DFT results

- Rb$_2$MgGeS$_4$ in I-42m: PET-MAD-S 1.6 (machine-learned potential) bulk modulus B 27 GPa
- Nb$_2$Mn$_3$Al in P4/mmm: PET-OMat-S (machine-learned potential) bulk modulus B 163 GPa